XeF2 (I4/mmm, No. 139), pressure: 4 GPa
functional: HSE06+D3
a-axis lattice constant: 3.984 angstrom
c: 6.923 angstrom
density: 5.117 g/cc
nearest-neighbor distance averaged over all atoms: 1.992 angstrom
shortest Xe–neighbor distance in the first coordination shell: 1.992 angstrom
longest Xe bond length in the first coordination shell: 1.992 angstrom
experiment: XeF2 (solid, I4/mmm) at ambient pressure: a = 4.32, c = 7.02 Å; XeF2 (tetragonal, I4/mmm) at ambient pressure: density = 4.32 g/cm³ (calculated from crystal structure)

Mn3Ge (Pm-3m), +1.5% shear strain between [001] and [110]
functional: mBEEF
remark: doubtful
E_strained − E_unstrained: 0.511 meV per atom
shear stress: 1.240 GPa